Q: What does DFT (r2SCAN) give for VMnCoRu (space group F-43m)?
A: The heat of formation is -0.22 eV/atom.